DFT results

We ran r2SCAN on Hᵢ× in orthorhombic Rb₄KI₅ (Immm) (cell size N_atoms = 30) and found that its net spin moment of the cell is 1 μB.